Computed values

When CrNiO4 (Cmcm, #63) (uniaxial ε_[100] = +1%, ε⊥ = 0) is calculated with PBEsol, the magnetic moment is 0.3 μB per atom.
We ran GW (G0W0@PBE) on α-cristobalite-like CO2 (P41212, #92) (P = 4 GPa) and found that its computed smallest direct gap is 9.819 eV.
When MnSnNBi (P3m1, #156) is calculated with MACE-MPA-0 (machine-learned potential) (remark: not the ground state; doubtful: it relaxed to a cell whose proportions differ from the given one's by over 8%), the volume is 22 Å³ per atom.
When AlGa2Sb3 (P3m1, #156) (ε_biax = +1% in the (10-10) plane) is calculated with PET-MAD-S 1.6 (machine-learned potential), the lowest optical phonon at the zone centre (negative if imaginary) is 30.54 cm⁻¹.
We ran r2SCAN on VHfN2 (Pmmn, #59) and found that its bulk modulus is 292 GPa.
When Ga4InP3As2 (R3m, #160) is calculated with LDA, the formation energy is -0.3 eV per atom.
When FeNa2O4 (Cmcm, #63) (ε_biax = -2.4% in the (001) plane) is calculated with PBE, the lowest optical phonon at the zone centre (negative if imaginary) is -44.16 cm⁻¹.
We ran PBE on Sb4GaVO10 (Cm, #8) (ε_biax = -1.6% in the (001) plane) and found that its energy relative to the unstrained cell is 3.190 meV/atom and its mean in-plane stress, positive in tension is -1.857 GPa.